First-principles data

Within r²SCAN+rVV10, Zn substituting for Li in Li3TaO4 in I-43m (1 in 12) is found to have a total spin moment ms of the cell of 1 Bohr magnetons and a largest local magnetic moment (spin contribution) of 0.410 Bohr magnetons. A neutral Co-on-Sr antisite in Sr2CoGe2O7 in P-421m (48-atom cell) was studied in HSE06, where its average outward displacement of the defect's nearest neighbors equals 0.008 angstrom and its maximum host-atom displacement Δr_max equals 0.473 angstrom. A (10-10) slab of Sn2GeSi in #164 (7.3 Å film, hydrogen-capped) was studied in HSE06, where its ionization energy equals 4.31 eV. Sc3HfSn2C2 in #156 was studied in r2SCAN, where its density of states N(E) averaged over approximately EF ± 0.4 eV equals 0.317 states/eV per atom. Within vdW-DF2, an As-for-Se substitution (site 2 of 4) in HfZrSn2Se8 in #164 (1 in 24) (remark: doubtful: the moment doesn't fit the electron count, so bands are partly filled on this k-mesh) is found to have a total spin moment ms of the cell of 0.750 Bohr magnetons and a largest local magnetic moment (spin contribution) of 0.105 Bohr magnetons. Within PBEsol+DMFT, RhPtGe2 in #31 is found to have a largest screened d-shell local moment in the paramagnetic phase of 0.000 Bohr magnetons, a maximum equal-time d-shell moment of 1.171 Bohr magnetons and a quasiparticle mass enhancement of 1.038. V2CrW in #44 was studied in TM, where its density of states N(E) averaged over approximately EF ± 0.4 eV equals 0.930 states/eV per atom. Within HSE06, a (010) slab of GeSiO4 in #65 (15.3 Å film) is found to have an E_surf of 1.15 J/m2. A (0001) slab of La2Se3 in #167 (13.0 Å film) was studied in LDA, where its ionization energy equals 6.81 eV. The (001) surface of Sr2NbN3 in C2/c (6.2 Å film) was studied in sX-LDA, where its ionization energy equals 4.39 eV. A Cl-for-C substitution (site 4 of 8) in Hf5Ti3C8 in #8 (1 in 24) was studied in r2SCAN, where its unit cell dimension a equals 5.603 angstrom, its unit-cell parameter b equals 3.234 angstrom, its unit-cell parameter c equals 21.01 angstrom, its mean dopant-site bond length (CN = 6) equals 2.523 angstrom and its lattice volume change on a per-atom basis equals 1.882 %. The (010) surface of Pd3Ag2Sn in Cmmm (18.4 Å film) was studied in HSE06, where its calculated VBM–CBM gap equals 0.00 eV. A neutral H interstitial in BaIrSbO6 in P312 (27-atom cell, from the pure elements) was studied in MACE-MPA-0+D3(BJ) (machine-learned potential), where its energy of formation equals -0.84 eV. A (11-20) slab of Al4PAs3 in #156 (9.9 Å film) was studied in PBEsol, where its ionization energy equals 5.54 eV. Within r2SCAN, TaSe4 in #15 is found to have a density of states N(E) averaged over approximately EF ± 0.4 eV of 0.254 states/eV per atom. Mg2YPt9 in #123 was studied in TM, where its density of states N(E) averaged over approximately EF ± 0.4 eV equals 0.761 states/eV per atom.